DFT results

When Li4NiMoO6 [C2] is calculated with PBE, the heat of formation is -1.85 eV/atom. We ran PBEsol on rhombohedral NbSn2ScO6 [R3m] and found that its heat of formation is -2.33 eV/atom.